Calculated properties

compound	symmetry	system	functional	remark	result
rhombohedral RuFe3C4	R3, No. 146	-	PET-OMat-S (machine-learned potential)	-	formation energy 0.53 eV per atom
Sn2GeSi2	R3m	-	PW91	-	formation energy 0.13 eV per atom
monoclinic CoAg4Al7	P2/m, No. 10	at 4 GPa	DFT-PBE	-	density of states within about 0.4 eV of the Fermi level 0.400 states/eV per atom
orthorhombic ordered Sn0.5Si0.5	Pmma, No. 51	-	DFT-PBE	-	density 4.412 g/cm³; mean distance to the nearest neighbour 2.540 Å; lattice constant a 4.212 Å; lattice constant b 4.293 Å; lattice constant c 6.111 Å; mean distance from the Sn site to its 4 nearest neighbours 2.707 Å
rhombohedral Co3NiSi4	R3, No. 146	+1.5% biaxial strain in the (0001) plane, other dimensions held	CHGNet 0.3.0 (machine-learned potential)	-	energy relative to the unstrained cell 6.000 meV/atom; mean in-plane stress, positive in tension 5.917 GPa
orthorhombic WAg	Cmmm, No. 65	-	DFT-PBEsol	-	density of states within about 0.2 eV of the Fermi level 0.666 states/eV per atom; mean Fermi velocity 5.762 10⁵ m/s
InAl3O6	Cm	+0.5% biaxial strain in the (001) plane	PW91	doubtful: it includes the strain energy of another functional's geometry	energy relative to the unstrained cell 0.599 meV/atom
cubic Li2AgBi	Fm-3m, No. 225	on the lattice of Li2AgSn	WC+SOC	-	density of states within about 0.2 eV of the Fermi level 0.263 states/eV per atom; mean Fermi velocity 7.980 10⁵ m/s
cubic ordered CdSe0.5S0.5	F-43m, No. 216	-	DFT-PBE	-	density 4.996 g/cm³; mean distance to the nearest neighbour 2.605 Å; lattice constant a 12.13 Å
A15 Ta3Ge	-	-	optB88-vdW	doubtful: it includes the strain energy of another functional's geometry	formation energy -0.08 eV per atom
tetragonal Fe3Co2Ni	P4/mmm, No. 123	-	PW91	-	largest spin moment on one atom 2.677 μB
tetragonal MnRuCo2Pt2Ni2	P4/mmm, No. 123	-1.2% biaxial strain in the (001) plane	DFT-PBE	-	strain normal to the (001) plane 1.479 %